At the GGA-PBEsol level, FeCoNi2 [P4mm] shows a D(E) averaged from about 0.4 eV below to about 0.4 eV above E$_{F}$ of 1.112 states/eV per atom, a degree of spin polarisation around E$_{F}$ of -49.86 % and a maximum local spin moment of 2.484 μ_B.
According to RPBE, a Bi-for-Sn substitution (next to 2 C and 2 Ge) in SnSi$_{2}$CGe$_{2}$ [P1] (1 out of 6) has a D(E) averaged from about 0.4 eV below to about 0.4 eV above E$_{F}$ of 0.144 states/eV per atom.
According to DFT-LDA, Ta substituting for Zr in ZrCuSiAs [P4/nmm] (1 in 8) has a D(E) averaged from about 0.4 eV below to about 0.4 eV above E$_{F}$ of 0.243 states/eV per atom.
According to optB88-vdW, HfZr$_{2}$S$_{2}$Se$_{2}$Te$_{2}$ [C2] has a D(E) averaged from about 0.4 eV below to about 0.4 eV above E$_{F}$ of 0.138 states/eV per atom.
At the GFN1-xTB (tight binding) level, a P-for-C substitution in Si$_{3}$CGe$_{2}$ [P3m1] (at a (0001) biaxial strain of +2.25% (ordered structure's axes), site fraction 1/4) shows a D(E) averaged from about 0.4 eV below to about 0.4 eV above E$_{F}$ of 0.163 states/eV per atom.
At the TPSS level, Ba$_{2}$Ti$_{2}$S$_{5}$O [I4/mmm] shows a D(E) averaged from about 0.4 eV below to about 0.4 eV above E$_{F}$ of 0.238 states/eV per atom.
According to GGA-PBEsol, a N-for-C substitution in niobium indium carbide MAX phase (1 out of 8) has a D(E) averaged from about 0.4 eV below to about 0.4 eV above E$_{F}$ of 0.451 states/eV per atom.
At the r²SCAN level, a Bi-for-Si substitution (site 1 of 2) in G-phase Ta$_{6}$Ni$_{16}$Si$_{7}$ (1 out of 7) shows a D(E) averaged from about 0.4 eV below to about 0.4 eV above E$_{F}$ of 0.677 states/eV per atom.
At the DFT-LDA level, a neutral Ru antisite on the La site in cubic Laves phase LaRu$_{2}$ (24-atom supercell) shows a D(E) averaged from about 0.4 eV below to about 0.4 eV above E$_{F}$ of 1.399 states/eV per atom.
At the GGA-PBEsol level, ordered ZnInSe$_{1.5}$S$_{0.5}$ [P4/mmm] shows a D(E) averaged from about 0.4 eV below to about 0.4 eV above E$_{F}$ of 0.216 states/eV per atom, a Hill shear modulus of 34.08 GPa, an isotropic Young's modulus in the Voigt–Reuss–Hill (VRH) scheme of 88.51 GPa, a highest Γ-point phonon frequency of the simulation cell of 219.5 1/cm, a ν$_{H}$ of 0.298 and a longitudinal wave speed c$_{L}$ in a polycrystal of 4.335 km s⁻¹.
According to GGA-PBE, Al substituting for Si (site 2 of 7) in Si7C6Ge [Cm] (7.14% Al) has a D(E) averaged from about 0.4 eV below to about 0.4 eV above E$_{F}$ of 0.025 states/eV per atom.
At the GGA-PBEsol level, a neutral Pd vacancy in PdAgCu$_{2}$ [P4/mmm] (32-atom supercell) shows a D(E) averaged from about 0.4 eV below to about 0.4 eV above E$_{F}$ of 0.311 states/eV per atom.
According to GGA-PBE, a Cu-for-Mn substitution in Mn$_{2}$AgAl [P4/mmm] (25% Cu doping) (remark: not the ground state) has a D(E) averaged from about 0.4 eV below to about 0.4 eV above E$_{F}$ of 0.685 states/eV per atom, a degree of spin polarisation around E$_{F}$ of -44.19 %, a total spin moment m$_{s}$ of the cell of 9.519 μ_B and a maximum local spin moment of 3.352 μ_B.
According to GGA-PBEsol, a neutral Si vacancy (site 1 of 2) in NbTi$_{3}$Si$_{4}$ [Pmmm] (+1% biaxial strain in the (001) plane of the ordered structure, 32-atom supercell) has a D(E) averaged from about 0.4 eV below to about 0.4 eV above E$_{F}$ of 0.675 states/eV per atom.
According to GGA-PBEsol, a neutral Pd-on-As antisite in Pd5CdAs [P4/mmm] (28-atom cell) has a D(E) averaged from about 0.4 eV below to about 0.4 eV above E$_{F}$ of 0.610 states/eV per atom.
At the GGA-PBE level, a B-for-Si substitution (site 1 of 3) in WSiC$_{2}$ [P3m1] (16.7% B doping) shows a D(E) averaged from about 0.4 eV below to about 0.4 eV above E$_{F}$ of 0.339 states/eV per atom.